Computed values

A Si dangling bond (backed by three Si, a centre of the Pb family) near the interface of HfO2-on-SiO2 double layer on Si(110) (top interface SiO2/Si(110), no. 1, 0.9 Å on the Si side) was studied in r2SCAN (remark: one site in one model; shallow levels aren't counted), where its stable charge state at the Si VBM equals 1 e and its stable charge state with the Fermi level at the conduction band minimum of Si equals 0.00 e. a near-interface Si dangling bond with three O back-bonds at SiO2/Si(110) (at a depth of 4.3 Å in amorphous SiO2 from interface 2) was studied in HISS (remark: one site in one model; shallow levels aren't counted), where its stable charge state at the Si VBM equals 1 e and its stable charge state with the Fermi level at the conduction band minimum of Si equals 0.00 e. N vacancy close to the Si(001)/Si3N4 interface (within a-Si3N4, 4.3 Å beyond interface 2, first shell of 3 Si) was studied in HISS (remark: one site in one model; shallow levels aren't counted), where its stable charge state at the Si VBM equals 1 e and its stable charge state with the Fermi level at the conduction band minimum of Si equals 0.00 e.